a-Si₃N₄ with an areal density of 4.3 per nm² for NH₂ and 4.3 per nm² for NH, reaction N-H* + Hf(NO3)4 → N-Hf(NO3)3* + HNO3 at a full inhibitor layer of acetic acid (bound by AcOH + NH2* → C2H3O2* + NH3; 4.3 per nm²), cell footprint 1.16 nm², gas pressure set to 10 Pa; transition-state theory on optB88-vdW//r²SCAN+rVV10 (remark: not checked against measurements; from a constrained structure, not a true saddle; its edge-sharing tetrahedra may be unusually reactive; one patch of a glass that a learned potential made; the slab has a lower form; with estimated vibrations); log₁₀ of the net reaction rate per surface site (s⁻¹) at 150 °C, side reactions ignored -8.8; log₁₀ of the net reaction rate per surface site (s⁻¹) at 250 °C, side reactions ignored -7.7; log₁₀ of the net reaction rate per surface site (s⁻¹) at 350 °C, side reactions ignored -7.1
amorphous Al₂O₃ with 7.2 OH per 100 Å² of surface, reaction O-H* + PCl3 → O-PCl2* + HCl, cell footprint 1.11 nm², gas pressure set to 10 Pa; transition-state theory on HSE06-D3(BJ)//r²SCAN+rVV10 (remark: r2SCAN+rVV10 missed its lab check on sticking probabilities; a lower path may exist; includes a surface proton's move; one patch of a glass that a learned potential made; other bonds change too; the slab has a lower form); log₁₀ of the net reaction rate per surface site (s⁻¹) at 150 °C, side reactions ignored -1.6; log₁₀ of the net reaction rate per surface site (s⁻¹) at 250 °C, side reactions ignored -1.5; log₁₀ of the net reaction rate per surface site (s⁻¹) at 350 °C, side reactions ignored -1.4; log₁₀ of the net reaction rate per surface site (s⁻¹) at 450 °C, side reactions ignored -1.3
amorphous SiO₂ with 4.1 OH per 100 Å² of surface, reaction O-H* + RuCp2 → O-Ru(C5H5)* + CpH (RuCp2 = bis(cyclopentadienyl)ruthenium), cell footprint 1.45 nm², gas pressure set to 10 Pa; transition-state theory on r²SCAN+rVV10 (remark: this method missed its lab check on sticking probabilities; includes a surface proton's move; one patch of a glass that a learned potential made; the adsorbed and transition states count from slightly different forms of the surface; the reference surface relaxed to a lower form; the slab has a lower form); log₁₀ of the net reaction rate per surface site (s⁻¹) at 150 °C, side reactions ignored -14.0; log₁₀ of the net reaction rate per surface site (s⁻¹) at 250 °C, side reactions ignored -10.5; log₁₀ of the net reaction rate per surface site (s⁻¹) at 350 °C, side reactions ignored -8.1; log₁₀ of the net reaction rate per surface site (s⁻¹) at 450 °C, side reactions ignored -6.4
bare TiN(100) surface, reaction WCl5 → WCl4* + Cl* at a full inhibitor layer of acetylacetone (enol) (bound by Hacac → C5H7O2* + ½ H2; 3.4 per nm²), less one molecule per cell,, cell footprint 1.78 nm², gas pressure set to 10 Pa; transition-state theory on optB88-vdW//r²SCAN+rVV10 (remark: not checked against measurements; from a constrained structure, not a true saddle; its electronic state is in doubt; with estimated vibrations); log₁₀ of the net reaction rate per surface site (s⁻¹) at 250 °C, side reactions ignored 4.1; log₁₀ of the net reaction rate per surface site (s⁻¹) at 400 °C, side reactions ignored 4.0; log₁₀ of the net reaction rate per surface site (s⁻¹) at 550 °C, side reactions ignored 4.0
clean W(110), reaction Hf(OiPr)4 → Hf(OiPr)3* + OiPr* (Hf(OiPr)4 = tetraisopropoxohafnium) at a full inhibitor layer of aniline (bound by aniline → C6H6N* + ½ H2; 2.0 per nm²), less one molecule per cell,, cell footprint 1.48 nm², gas pressure set to 10 Pa; transition-state theory on r²SCAN+rVV10 (remark: not checked against measurements; an unconfirmed saddle; the product can fall back, so it assumes a further step that takes 1 s; with estimated vibrations); log₁₀ of the net reaction rate per surface site (s⁻¹) at 150 °C, side reactions ignored -8.4; log₁₀ of the net reaction rate per surface site (s⁻¹) at 250 °C, side reactions ignored -6.8; log₁₀ of the net reaction rate per surface site (s⁻¹) at 350 °C, side reactions ignored -5.7
bare C54-TiSi2(001), reaction Ru(chd)(CO)3 → C9H7O3Ru* + H* (by C-H scission; Ru(chd)(CO)3 = tricarbonyl(1,3-cyclohexadiene)ruthenium), 1.57 nm² cell, gas at 10 Pa; transition-state theory on rev-vdW-DF2//r²SCAN+rVV10 (remark: this method missed its lab check on sticking probabilities; assumes that the H is carried off; includes a rearrangement of the surface; the adsorbed molecule has a nearly broken bond; the product is barely a minimum; the slab has a lower form; with estimated vibrations); log₁₀ of the net reaction rate per surface site (s⁻¹) at 150 °C, side reactions ignored 3.8; log₁₀ of the net reaction rate per surface site (s⁻¹) at 250 °C, side reactions ignored 4.1; log₁₀ of the net reaction rate per surface site (s⁻¹) at 350 °C, side reactions ignored 4.1; log₁₀ of the net reaction rate per surface site (s⁻¹) at 450 °C, side reactions ignored 4.1
amorphous WO3 with 4.1 OH per nm² (a model of tungsten's native oxide), reaction [C2H3O2]* + MoO2Cl2 → Cl* + [C2H3O2]MoO2Cl at a full inhibitor layer of acetic acid (bound by AcOH + OH* → C2H3O2* + H2O; 3.4 per nm²), 1.46 nm² cell, gas at 10 Pa; transition-state theory on r²SCAN+rVV10 (remark: not checked against measurements; one patch of a glass that a learned potential made; with estimated vibrations); log₁₀ of the net reaction rate per surface site (s⁻¹) at 250 °C, side reactions ignored -12.1; log₁₀ of the net reaction rate per surface site (s⁻¹) at 400 °C, side reactions ignored -9.6; log₁₀ of the net reaction rate per surface site (s⁻¹) at 550 °C, side reactions ignored -8.0
bare Cu(111), reaction tBuCOOH → O2CtBu* + H* (by O-H scission; tBuCOOH = pivalic acid), 0.88 nm² cell, gas at 10 Pa; transition-state theory on optB88-vdW//r²SCAN+rVV10 (remark: r2SCAN+rVV10 missed its lab check on sticking probabilities; assumes that the H is carried off); log₁₀ of the net reaction rate per surface site (s⁻¹) at 150 °C, side reactions ignored 1.0; log₁₀ of the net reaction rate per surface site (s⁻¹) at 250 °C, side reactions ignored 0.8; log₁₀ of the net reaction rate per surface site (s⁻¹) at 350 °C, side reactions ignored 0.7; log₁₀ of the net reaction rate per surface site (s⁻¹) at 450 °C, side reactions ignored 0.7